Zr2PtIr3Si4 (space group P-4m2), on the lattice of Zr2PtNi3Si4 by SCAN => density of electronic states g(E) within roughly 0.2 eV on either side of the Fermi level 0.317 states/eV per atom
InRhMg2 (space group Cmcm), strained +3.6% in shear between [001] and [010] by LDA => density of electronic states g(E) within roughly 0.2 eV on either side of the Fermi level 0.437 states/eV per atom
Au2PbSb (space group P4/mmm) by r2SCAN => density of electronic states g(E) within roughly 0.2 eV on either side of the Fermi level 0.430 states/eV per atom, average Fermi velocity 11.39 10⁵ m/s
Co4Pd5Ni (space group P2/m) by PBEsol => density of electronic states g(E) within roughly 0.2 eV on either side of the Fermi level 1.198 states/eV per atom, near-E_F spin polarization -73.20 %, maximum spin magnetic moment on a single atom 1.887 μ_B
TiSe3 (space group Cmcm) by LDA => density of electronic states g(E) within roughly 0.2 eV on either side of the Fermi level 0.182 states/eV per atom
IrCo5 (space group P-62m), +1.2% shear strain between [1-100] and [0001] by PBEsol => density of electronic states g(E) within roughly 0.2 eV on either side of the Fermi level 1.219 states/eV per atom, near-E_F spin polarization -8.61 %, maximum spin magnetic moment on a single atom 1.653 μ_B, energy difference ΔE with respect to the unstrained lattice 0.573 meV/atom, shear component of the stress tensor 1.376 GPa
ZnNi3La2Sb4 (space group P-4m2), +0.5% [110] uniaxial strain by BLYP (remark: doubtful: the average over energy may be far from the value at the Fermi level itself, and can even change the other way) => density of electronic states g(E) within roughly 0.2 eV on either side of the Fermi level 0.410 states/eV per atom
HfZr4SiN2 (space group P-6m2), (0001) plane strained biaxially by +2.4% by LDA => density of electronic states g(E) within roughly 0.2 eV on either side of the Fermi level 0.655 states/eV per atom
Co3Os2Ge (space group P-3m1), with the lattice vectors of Fe2Co3Ge by PBEsol => density of electronic states g(E) within roughly 0.2 eV on either side of the Fermi level 1.175 states/eV per atom, maximum spin magnetic moment on a single atom 0.055 μ_B
Pt2RhIr3 (space group P3m1) by HISS => density of electronic states g(E) within roughly 0.2 eV on either side of the Fermi level 1.009 states/eV per atom
Mo3Nb2 (space group C2/m) by rev-vdW-DF2 => density of electronic states g(E) within roughly 0.2 eV on either side of the Fermi level 0.585 states/eV per atom
Ni3Ti (space group Pmmn) by LAK (remark: doubtful: the average over energy may be far from the value at the Fermi level itself, and can even change the other way) => density of electronic states g(E) within roughly 0.2 eV on either side of the Fermi level 0.457 states/eV per atom